As dangling bond (backed by two Ga and one As) with added OH near the interface of Al2O3 on As-terminated GaAs(001), 1.2 Å into the GaAs from interface 2, the lower As-terminated (001) face of GaAs against Al2O3
functional: r²SCAN
remark: one site in one model; the site was built around H, so may be tight; a lower structure may be missing; the passivant doesn't stay bonded at the defect; the defect moves or rebonds away from this site; its depth differs with its charge; not checked against measurements
binding energy (positive if bound) relative to a free OH radical (Fermi level at the VBM of GaAs): 3.65 eV
binding energy (positive if bound) relative to a free OH radical (Fermi level at mid-gap of GaAs): 4.08 eV
binding energy (positive if bound) relative to a free OH radical (Fermi level at the CBM of GaAs): 4.51 eV